First-principles data

We ran BEEF-vdW on rev-vdW-DF2 geometries on an ordered monolayer of the alcohol C4H10O (R-OH → RO* + ½ H2, R = butyl) on bare Cu(111) (5.21 molecules per nm², 2 per cell) (remark: not checked against measurements) and found that its SAM formation energy per molecule vs the unfunctionalized surface and gas-phase precursor (negative if exothermic) is -0.07 eV and its WF of the uncoated surface is 4.99 eV. When the transition state in the aqueous cleavage of the Si-O bond of Si(OSiH3)2(CH3)-OSiH3 (a cluster model of a low-k organosilicate) by water (helped by HF) (3 further explicit waters, etchant at 1 mol/L, direct path with no adduct; at this point: Si-O forms, Si-O breaks and 5 H transfers) is calculated with ωB97M-V/SMD//B3LYP-D4, the Si-O Wiberg bond order (bond to the leaving group) is 0.43, the IAO partial charge of the central Si is 1.76 e, the net atomic charge of the leaving O from IAO population analysis is -0.92 e and the Wiberg bond order of the Si–O bond being formed is 0.42. We ran HISS on O interstitial in 2:1:2 (In:Ga:Zn) amorphous In-Ga-Zn oxide (at a site where it rests at charge 0 as a peroxide ion, with O bonded to Ga at 1.88 Å, Zn at 2.01 Å, and O bonded to In at 2.12 Å, Zn at 2.16 Å, In at 2.50 Å) (remark: a learned potential made the glass; not checked against measurements, and a related check on crystals missed; one site in one model) and found that its trap depth E_c − E_t (0/2-) is 1.16 eV and its trap level E_t − E_v (0/2-) is 2.13 eV. We ran PBE0-D3(BJ) on r2SCAN+rVV10 geometries on one H2O molecule in non-crystalline HfSiO4 (at one cell's lowest site, centred 2.46 Å from the nearest atom of the undisturbed glass, closest contact H to O 1.72 Å) (remark: not checked against measurements; a learned potential made the glass; for the intact gas, which may also react with the glass) and found that its solution energy (relative to the free gas, negative if bound) is -1.67 eV. We ran r2SCAN + a Boltzmann size-effect model on Rh2Si [Pnma] ((010) top surface, current along [100], single crystal with fully diffuse surfaces) (remark: not checked against measurements; its bulk resistivity comes from a calculation that missed its lab check) and found that its electrical resistivity at T = 295 K for a square cross-section interconnect line with 5 nm width is 91.1 μΩ cm, its electrical resistivity at T = 295 K for a square cross-section interconnect line with 10 nm width is 75.2 μΩ cm and its electrical resistivity at T = 295 K for a square cross-section interconnect line with 20 nm width is 67.4 μΩ cm. We ran PBEsol ΔSCF on r2SCAN+rVV10 geometries on a C atom (in a molecule with no bond to the surface; bonded to 3 H and C; one of 8 alike) of intact adsorbed Hf(NEt2)4 on α-cristobalite SiO2(101) surface with 4.9 single silanol groups per nm² (coverage 0.61 per nm²) (remark: its lab check passed, but had no case like this; at best metastable, as a reacted form is lower) and found that its BE(C 1s) relative to E_vac of the surface prior to adsorption (single-line experimental calibration) is 290.21 eV. We ran ωB97X-D3(BJ) on gaseous Te(OH)2⁻ (doublet, anion of: dihydroxotellurium) and found that its Hirshfeld charge q(Te) is -0.20 e, its Hirshfeld partial charge of each hydroxide ligand is -0.40 e, its Hirshfeld spin density on Te is 0.77 and its Hirshfeld spin population per hydroxo ligand is 0.12. When an O atom (neighbours Ga at 1.94 Å (which has 5 O), Zn at 1.95 Å (4 O), In at 2.21 Å (5 O), In at 2.33 Å (4 O); 4.62 Å from the defect) at an O vacancy holding two H (charge +1; as one H on metal and a hydroxyl; the missing O was bonded to 1 In, 1 Ga and 1 Zn; nearest metals Ga at 1.7 Å, Zn at 2.0 Å, Zn at 2.9 Å, In at 3.0 Å and In at 3.6 Å) in amorphous InGaZnO4 of low density (5.24 g/cm³) is calculated with LAK on r2SCAN geometries (remark: a learned potential made the glass), the s-orbital spin population in the atom's PAW sphere is 0.007 electrons and the p contribution to the atom's net spin in its projector augmented-wave (PAW) sphere is 0.045 electrons. We ran optB88-vdW//rev-vdW-DF2 on the elementary step CH2CC* + * → CHCC* + H* on Ru(10-11) (remark: the same calculation in rev-vdW-DF2 missed its lab check) and found that its E_a from the adsorbed reactant is 0.59 eV. We ran B2GP-PLYP-D3(BJ)//ωB97X-D3(BJ) on the loss of Br⁻ from SiHFBr2 on gas-phase electron attachment to leave neutral SiHFBr (remark: not checked against measurements) and found that its thermochemical reaction threshold ΔE(0 K) is 0.77 eV. We ran ωB97X-D3(BJ) on the vapor-phase conversion of Rh(CH2CHCH2)(CO)2 into Rh(CH2CHCH2)(SiH3)2(CO)2 via Si2H6 oxidative addition and found that its Hirshfeld charge of Rh in the first reactant is 0.16 e, its reacting Si–Si bond distance in reactant 2 is 2.33 Å, its Mayer bond order of the reacting Si–Si bond in the second reactant is 0.95 and its partial atomic charge (Hirshfeld) on the reacting silicon of the second reactant is 0.2 e. We ran r2SCAN+rVV10 on silicon-doped wurtzite Al0.75Sc0.25N (6.25% of the cation sites) with 2.08% compensating cation vacancies ((0001) film at -3% biaxial strain, one quasi-random Al32Sc12Si3N48 cell) (remark: not checked against measurements) and found that its √(C_33^D/ρ) is 9.84 km s⁻¹.